| Crystal | Space group | System | Functional | Remark | Conduction-band effective mass [mₑ] |
|---|---|---|---|---|---|
| tetragonal LaLuCu2O2Te2 | P4mm | - | DFT-PBEsol | - | 1.93 |
| trigonal InAlN2 | P3m1 | +0.5% uniaxial strain parallel to [0001] | DFT-PBEsol | - | 0.14 |
| monoclinic Sr4ZnCdP2As2 | Pm | - | r2SCAN+D3(BJ) | doubtful | 0.16 |
| CuIrS2 | P21/m | - | LDA+U | - | 0.33 |
| orthorhombic Mg4ZnO5 | Immm | - | AK13 | - | 0.45 |
| monoclinic Sn2TiS5Se | Cm | - | r2SCAN+rVV10 | doubtful | 1.01 |
| tetragonal Rb2HfFBr5 | I4mm | - | r2SCAN+D3(BJ) | doubtful | 1.37 |
| tetragonal AgInSiSe4 | I-4 | - | DFT-PBEsol | - | 0.14 |
| rhombohedral Sc4Ga3N7 | R3m | - | HSE12s | - | 0.46 |
| rhombohedral CdZn3Se3Te | R3m | - | DFT-r2SCAN | - | 0.11 |
| Li2LaYTe4 | P2/m | - | DFT (LDA) | doubtful | 0.37 |
| Cs2Li2OIBr | I4mm | - | r2SCAN+D3(BJ)-ATM | - | 0.62 |
| Cs2Sn2Cl5I | Amm2 | - | mBEEF | - | 0.24 |
| monoclinic AlInV2O8 | C2/m | - | DFT-PBEsol | doubtful | 4.30 |
| rhombohedral KBa2AgBr6 | R3 | - | DFT-r2SCAN | - | 0.42 |
| monoclinic AlGaSb2O8 | P2 | - | AK13 | - | 0.32 |
| hexagonal RbLuO2 | P6_3/mmc | - | DFT-r2SCAN | doubtful | 0.58 |
| rhombohedral Ga7P6Sb | R3m | - | DFT-HSE06 | - | 0.20 |
| Zn3STe2 | P63mc | - | DFT (LDA) | doubtful: the gap is so narrow that the bands may be inverted | 0.11 |
| CsNaMgSe2 | I-4m2 | - | DFT-r2SCAN | - | 0.26 |
| trigonal Hf2TiGeC4 | P3m1 | - | DFT-r2SCAN | - | 0.54 |
| monoclinic Ga2SSe2 | Cm | - | DFT (LDA) | - | 0.14 |
| trigonal SrInBi | P3m1 | - | WC | doubtful: the gap is so narrow that the bands may be inverted | 0.32 |
| monoclinic CuCdI3 | C2/m | - | HSE06+D3(BJ) | doubtful | 0.44 |